- monoclinic TlPH₂Se₂ in C2/m: r2SCAN+rVV10 m*h,b 0.84 m_0, effective hole mass along a direction 14° from the a axis 1.4 m_0, hole effective mass at 14° from the normal to the ab plane 2.0 m_0
- orthorhombic Ba₅PtAs₂O in Cmc2₁: HSE06 hybrid DFT computed band-gap energy 1.3 eV